r²SCAN on r²SCAN+rVV10 geometries predicts that a Si atom (in C2H6ClSi; bonded to 2 C and Cl, and to Si of the surface) of reacted SiMe2Cl2 (split into C2H6ClSi (on Si and Ti) and Cl (on Ti)) on TiSi2(001) (Strukturbericht C54, clean surface) (at a coverage of 0.64/nm²) (remark: the thin slab distorts; the surface is metastable, as it has a lower form; other products may be lower) has a Bader charge of Si (ground state) of 1.71 e, a Bader charge of Si (with the core hole, counting its charge) of 0.90 e and an adsorbate's gain of Bader electrons with the core hole (which overstates the charge transfer) of 0.86. r2SCAN gives the complex formed by Si on the Ge site and Al on the Ge site (Si_Ge–Al_Ge) in alpha-quartz GeO2 (charge -1, atom: Si with 4 O at 1.59 to 1.65 Å, part of the defect) a Bader charge of Si (ground state) of 3.23 e. r2SCAN gives the complex formed by F on the C site and Al on the Si site (F_C–Al_Si) in 4H-SiC (4H polytype, +2 charge state, at the C site with 4 Si neighbors at 1.89 Å and the Si site with 4 C neighbors at 1.89–1.90 Å) a Bader charge of Si (one atom 3.8 Å from the defect's centre) of 2.73 e, a Bader charge of Si (one atom 3.9 Å from the defect's centre) of 2.72 e, a Bader charge of C (one atom 3.9 Å from the defect's centre) of -2.72 e and a Bader charge of C (mean over 2 atoms 4.0 Å from the defect's centre) of -2.73 e. r²SCAN on r²SCAN+rVV10 geometries predicts that a Si atom (in C5H16NSi2; bonded to N and 3 C) of reacted SiMe3(NHSiMe3) (split into C5H16NSi2 (on Al and N) and CH3 (on Al)) on bare AlN(10-10) (coverage 0.59 per nm²) (remark: other products may be lower) has a Bader charge of Si (ground state) of 2.84 e, a Bader charge of Si (with the core hole, counting its charge) of 2.03 e and an adsorbate's gain of Bader electrons with the core hole (which overstates the charge transfer) of 0.13. r²SCAN on r²SCAN+rVV10 geometries predicts that a surface Si atom (bonded to 3 N, and to C of the adsorbate; 0.1 Å below the adsorbate-free surface's top heavy atom) beside the adsorbed product of the step AlMe2(OiPr) → AlMe(OiPr)* + Me* on bare (0001) face of beta-Si3N4 (at a coverage of 0.67/nm²) (remark: the surface is metastable, as it has a lower form; the product may have lower forms) has a Bader charge of Si (ground state) of 2.99 e and a Bader charge of Si (with the core hole, counting its charge) of 2.65 e. r2SCAN gives Si on the Ta site (Si_Ta) in Ta4N3 [I4/mmm] (B1-derived structure with ordered vacancies, energetically preferred inequivalent site) a Bader charge of Si of 0.42 e, a magnetic moment of Si of 0 μB, a relaxation volume of 1.8 Å³ and a shortest Si-N distance of 1.76 Å. r2SCAN predicts that Si on Ru's site in Ru [P63/mmc] (96-site supercell) has a Bader charge of Si of 0.34 e, a shortest Si-Ru distance of 2.64 Å, a displacement of Si off the lattice site of 0.00 Å, a coordination number of Si of 12, a relaxation volume of -1.0 Å³ and a lowest principal value of the elastic dipole tensor of -2.7 eV. r²SCAN on r²SCAN+rVV10 geometries gives a surface Si atom (bonded to O and 2 Si, and to Cl of the adsorbate; 1.5 Å below the adsorbate-free surface's top heavy atom) beside reacted SnCl4 (split into Cl3Sn (on Si) and Cl (on Si)) on OH/H-terminated Si(100)-(2×1) (one of each per dimer, all OH on the same side of the dimer row) (at a coverage of 0.85/nm²) (remark: the surface is metastable, as it has a lower form; other products may be lower) a Bader charge of Si (ground state) of 1.35 e and a Bader charge of Si (with the core hole, counting its charge) of 0.60 e. r2SCAN predicts that Si_i migration in ZrB2 [P6/mmm] has a Bader charge of Si (at the transition state) of 1.31 e, a magnetic moment of Si (at the transition state) of 0 μB, a relaxation volume (at the transition state) of 23.5 Å³, a shortest Si-B distance (at the transition state) of 1.76 Å and a shortest Si-Zr distance (at the transition state) of 2.23 Å. r²SCAN on r²SCAN+rVV10 geometries predicts that a Si atom (bonded to O and 3 C) of intact adsorbed SiMe3(OH) on pristine Ir(111) (at a coverage of 0.98/nm²) has a Bader charge of Si (ground state) of 2.88 e, a Bader charge of Si (with the core hole, counting its charge) of 2.18 e and an adsorbate's gain of Bader electrons with the core hole (which overstates the charge transfer) of 0.32. r²SCAN on r²SCAN+rVV10 geometries gives a Si atom (in H8NSi3; bonded to 3 H and N) of reacted trisilylamine (split into H8NSi3 (on Cu and O) and H (on Cu)) on clean Cu2O(111) slab (at a coverage of 0.81/nm²) (remark: another termination may be more stable; the surface is metastable, as it has a lower form; other products may be lower) a Bader charge of Si (ground state) of 2.71 e, a Bader charge of Si (with the core hole, counting its charge) of 1.96 e and an adsorbate's gain of Bader electrons with the core hole (which overstates the charge transfer) of 0.32.